Crystal & Space group & System & Theory & Remark & Result \\
\hline
Ta3NbS8 & Immm, orthorhombic & - & HISS & - & electronic density of states near the Fermi level (within about 0.4 eV) 0.373 states/eV per atom \\
zirconium germanate (010) & P21/c, monoclinic & 9.3 Å thick & r²SCAN & - & mean NN distance 1.866 Å; height difference between the highest and lowest nuclei in the film 8.962 Å; minimum atomic pair distance r_min 1.795 Å \\
RuNiCu & P3m1 & - & optB86b-vdW & - & electronic density of states near the Fermi level (within about 0.4 eV) 1.209 states/eV per atom \\
Hf2Pt3Pd & - & thin film exposing the (110) face, approx. thickness 7 Å, Ni instead of the outermost Pd & r²SCAN & - & E_vac − EF 4.5 eV \\
Nb5SiAs2 (100) & I4/mcm, tetragonal & 10.0 Å thick & HSE06 & - & electronic density of states near the Fermi level (within about 0.2 eV) 0.442 states/eV per atom \\
Mg2AgGaSe4 (100) & I-42m, tetragonal & 6.0 Å thick & HISS & - & electron affinity 4.1 eV \\
Cu8Ni4In3Sn & I4mm, tetragonal & - & SOGGA11 & doubtful: it includes the strain energy of another functional's geometry & ΔEf 0.0 eV atom⁻¹ \\
Mn2Cr3AlSe8 & R-3m & As substituting for Se (next to 3 Cr and 1 Mn), 1 in 16 & vdW-DF-cx & - & total magnetization of the cell 37 μ_B; highest spin magnetic moment among all atomic sites 4.445 μ_B \\
Ru5Co2 & R-3m, rhombohedral & - & PBEsol & - & electronic density of states near the Fermi level (within about 0.4 eV) 1.191 states/eV per atom; spin polarisation near the Fermi level -16.17 %; highest spin magnetic moment among all atomic sites 1.593 μ_B \\
Sr12Ag2MgIn & Cmmm, orthorhombic & - & PBEsol & doubtful: it relaxed to a cell whose proportions differ from the given one's by over 8% & electronic density of states near the Fermi level (within about 0.4 eV) 1.010 states/eV per atom; mixing energy relative to Sr6AgIn and Sr6AgMg in the I4/mmm structure -1.108 meV per atom \\
ditantalum silicide (100) & Pnma, orthorhombic & 13.4 Å thick & LDA & - & electronic density of states near the Fermi level (within about 0.2 eV) 0.619 states/eV per atom \\
AgCuNiSn (100) & Ama2, orthorhombic & 8.7 Å thick & HSEsol & doubtful: it includes the strain energy of another functional's geometry & surface energy γ 1.2 J/m2 \\
CaYCu2Ge2 & P-3m1 & (11-20) surface, 6.3 Å film & HISS & - & calculated energy gap 0.0 eV \\
TiTaC & R3m, rhombohedral & neutral titanium monovacancy (site 1 of 2), 24-atom cell, μi = μi(pure element) & LDA & doubtful: it includes the strain energy of another functional's geometry & formation energy E_f 4.6 eV \\
Sc2CuSe & P21/m, monoclinic & - & HSE06 & - & electronic density of states near the Fermi level (within about 0.4 eV) 0.458 states/eV per atom \\
TiNb3Al12 & Im-3m, cubic & - & MACE-MPA-0 (machine-learned potential) & - & bulk modulus B0 119 GPa \\
Ni3Sb2As2 & P21/c, monoclinic & cobalt-on-nickel substitution (8-fold site), site fraction 1/12 & PET-OMat-S (machine-learned potential) & - & substitution energy E_sub 0.2 eV \\
Hf2CuGa (110) & Fm-3m, cubic & 6.9 Å thick & HSE06 & - & calculated energy gap 0.0 eV \\
LaRuGe (100) & P4/nmm, tetragonal & 17.2 Å thick & LDA & - & calculated energy gap 0.0 eV \\
Nb2W3MoC6 & Pmm2, orthorhombic & phosphorus-on-carbon substitution (site 4 of 6), 16.7% P doping & r²SCAN & - & a-axis lattice constant 2.892 Å; b lattice parameter 3.014 Å; unit-cell edge length c 15.79 Å; average of the 6 shortest interatomic distances from the doping site 2.440 Å; relative change in volume per atom 6.545 % \\
Al6P3As2Sb & Cm, monoclinic & beryllium-on-aluminum substitution (site 4 of 6), site fraction 1/36 & r²SCAN & - & a-axis lattice constant 13.28 Å; b lattice parameter 3.957 Å; unit-cell edge length c 11.36 Å; average of the 4 shortest interatomic distances from the doping site 2.298 Å; relative change in volume per atom -0.813 % \\
W3Se2Te4 & P-6m2, hexagonal & neutral tungsten monovacancy (next to 6 Se), periodic cell with 36 atoms & rVV10 & doubtful: the moment doesn't fit the electron count, so bands are partly filled on this k-mesh & total magnetization of the cell 1.236 μ_B; highest spin magnetic moment among all atomic sites 0.223 μ_B \\
chalcopyrite CuBSe2 & I-42d & Sn substituting for Cu, 1 in 8 & HSE06 & doubtful: it includes the strain energy of another functional's geometry & substitution energy E_sub 3.9 eV \\
CaMgIn & Pnma, orthorhombic & - & PBEsol & - & V/N 27 Å3/atom \\